DFT results

The reaction H* + H* → H2(g) (recombinative desorption) at neighbouring atoms of two dimers in one row (Si-H and Si-H) on H-covered Si(001)-2×1, calculated in a cell of four dimers (slab model with a 1.18 nm² lateral cell) was studied in r2SCAN+rVV10, where its H-H distance at the transition state (a bond that the reaction forms) equals 0.80 Å, its Si-H distance at the transition state (a bond that the reaction breaks, shorter of two) equals 2.26 Å, its Si-H distance at the transition state (a bond that the reaction breaks, longer of two) equals 2.27 Å and its lower bound on the transition state's imaginary frequency equals 350 cm-1.
The reaction H* + H* → H2(g) (recombinative desorption) with one atom from each of two neighbouring top atoms that aren't dimerised (GeH-H and SnH-H) on H-covered Ge(001)-2×1 (2.56 nm² cell) was studied in r2SCAN+rVV10, where its H-H distance at the transition state (a bond that the reaction forms) equals 0.78 Å, its Ge-H distance at the transition state (a bond that the reaction breaks) equals 2.53 Å, its Sn-H distance at the transition state (a bond that the reaction breaks) equals 2.29 Å and its lower bound on the transition state's imaginary frequency equals 378 cm-1.
Within r2SCAN+rVV10, the reaction H* + H* → H2(g) (recombinative desorption) at two neighbouring atoms of a step's edge (Si-H and Ge-H) on H-terminated Si(001)-(2×1) with nonrebonded SB steps (slab model with a 4.73 nm² lateral cell) is found to have a H-H distance at the transition state (a bond that the reaction forms) of 0.78 Å, a Si-H distance at the transition state (a bond that the reaction breaks) of 2.41 Å, a Ge-H distance at the transition state (a bond that the reaction breaks) of 2.49 Å and a lower bound on the transition state's imaginary frequency of 87 cm-1.